Calculated properties

With r²SCAN, we obtain for AgTaF6 (silver tantalum fluoride) in P-31c a computed least direct gap of 3.88 eV and a computed band gap with spin-orbit coupling of 3.69 eV.

With HSE06, we obtain for C9H8Br2O3 in P21 a computed least direct gap of 3.38 eV and a computed band gap with spin-orbit coupling of 3.23 eV.